Calculated properties

Compound  Space group  Case  Method  Remark  Result  measured
Ag$_{5}$CuO$_{8}$V$_{2}$  P1, no. 1  gap: HSE06, wavelength: 589, thickness: 500  r2SCAN with independent particles and HSE06's gap, at 589 nm  -  refractive index at 589 nm, if that lies below the direct gap 2.68; birefringence at 589 nm, if that lies below the direct gap 0.216  -
O$_{5}$TiW  C2/m, no. 12  -  DFT-r2SCAN  -  theoretical least direct gap 2.50 eV  -
Ga$_{2}$KPt  P$\bar{3}$m1, no. 164  -  r2SCAN+rVV10  -  bulk modulus 23 GPa  -
AlSb$_{3}$Sr$_{3}$  Cmce, no. 64  -  r2SCAN+rVV10  -  shear modulus 21 GPa; Young's modulus 54 GPa  -
full-Heusler LiPd$_{2}$Si  -  -  DFT-r2SCAN  -  formation energy -0.7 eV per atom  -
Al$_{2}$CGa$_{2}$  R$\bar{3}$m, no. 166  (01$\bar{1}$8) surface  DFT-r2SCAN  -  surface energy 1.1 J/m²  -
AlC$_{16}$Nb$_{15}$  Im$\bar{3}$m, no. 229  Al in dilute solid solution  DFT-r2SCAN  -  heat of solution of the dopant 0.45 eV; heat of solution of the dopant at saturation 0.84 eV; change of volume by one atom of the dopant -3.0 Å³; binding energy of the dopant with a vacancy -0.06 eV  -
Cu$_{2}$Se$_{2}$Zn  P$\bar{4}$m2, no. 115  -  DFT-r2SCAN  -  net magnetic moment 0.0 μB per atom  -
Al$_{3}$HgLiO$_{12}$Si$_{3}$  P$\bar{1}$, no. 2  -  DFT-r2SCAN  -  bulk modulus 117 GPa  -
MnFe3GeTe2Br2  P3m1  -  DFT-r2SCAN  the magnetic order is undecided  net magnetic moment 0.2 μB per atom  -
rock-salt NaF  Fm-3m  -  DFT-r2SCAN  -  bulk modulus 54 GPa  bulk modulus = 46.5 GPa (ultrasonic)
Pb3O4  P42/mbc  -  DFT-r2SCAN  -  density 8.64 g/cm³; energy above competing phases -25 meV/atom; cohesive energy 3.97 eV/atom  density = 9.1 g/cm³ (minium, given as specific gravity), cohesive energy = 3.3927 eV per atom (tetragonal, 0 K)